Computed values

bare W(110) surface, surface W atom (bonded to 10 W, and to S and F of the adsorbate; level with the adsorbate-free surface's top heavy atom) beside reacted SF6 (split into FS (on W) and 5 × F (on W)), coverage 0.88 × 10¹⁴ cm⁻²; r²SCAN ΔSCF on r²SCAN+rVV10 geometries (remark: its lab check passed, but had no case like this; other products may be lower); W 4f7/2 binding energy (referenced to the Fermi level, calibrated to one measured line) 31.40 eV; E_B(W 4f7/2) − E_B(substrate W 4f7/2) 0.01 eV; W 4f7/2 CLS in the initial-state approximation, relative to the substrate peak 0.19 eV; final-state component of the W 4f7/2 CLS (referenced to the substrate line) -0.18 eV